formula  case  theory  remark  net Cu growth per cycle (100 °C) [atoms/nm²]  net Cu growth per cycle (200 °C) [atoms/nm²]  net Cu growth per cycle (300 °C) [atoms/nm²]
thermal ALD of Cu on Cu(111) from Cu(hfac)2, then O2  doses: 10 Pa for 2 s then 100 Pa for 10 s, with 5 s purges, hfac: hexafluoroacetylacetonate  a mean-field microkinetic model on RPBE//rev-vdW-DF2 (worse than guessing on published processes)  this model missed its lab check; the growth of metal is probably false, as such processes give oxides; the precursor already loosens a ligand as it lands; the model has no sink for the precursor's carbon, so any that stays limits growth; saturation is unsure, as dense layers rebuild the surface; no growth of Cu, with solid Cu2O favoured; that may be false, as this functional puts deposition too far uphill  0.00  0.00  0.00